First-principles data

crystal; symmetry; system; functional; result
10 µm of 4H-Al3GaN4, doped to 2e15 cm⁻³; -; -; Quantum ESPRESSO (PBE); "breakdown voltage V_B 3530 V; critical breakdown field 3.73 MV/cm; log10 of the tunneling current at the breakdown voltage -5.64 A/cm²; hole-initiated impact ionisation threshold (E_th,h) 4.21 eV"
CF3OH···SH(CH3); -; -; B3LYP-D3(BJ); donor bond length change (complex − monomer) 2.23 pm
layer of palladium on the (111) face of iridium; -; -; VASP (RPBE); "ε_d -2.02 eV; min. ΔE_ex with the 2nd layer 0.57 eV; η(ORR) 0.709 V"
HfNF; Fddd; -; r²SCAN; magnetization M 0.0 μB/atom
SnAuMgLi; F-43m; -; r²SCAN; formation energy per atom -0.3 eV per atom
Ir/Co3/Pt1/Cu2 at +0.4% strain; -; -; spin-polarised PBEsol; "workfunction 4.61 eV; capping-layer work of separation W_sep 4.07 J/m²"
CaLa2PtGe2; Pnma; (102) surface; r²SCAN; surface energy 0.8 J/m²
CuLaSi; P63/mmc; -; r²SCAN; magnetization M 0.0 μB/atom
SnRhTb(11-21); P-62m; -; RPBE; E_ads(dissociated CH4, adjacent fragments, RPBE) 0.33 eV
Si: the Si(001) surface with 1 B, 1 Ge and 1 Si added, structure fe5ebf; -; -; our DFT code (PBEsol); energy relative to the starting structure -1.83 eV
AlCa3P3; Cmce; -; r²SCAN; "mass per unit volume 2.44 g/cm^3; E_coh per atom 4.11 eV per atom"
Pt on BO2-terminated BaZrO3 under −2% strain with Ti in the oxide surface region and Ru as the first metal layer; -; -; our DFT code (PBEsol); "EOT of the interfacial dead layer 0.480 Å of SiO₂; interfacial work of separation 3.92 J/m²"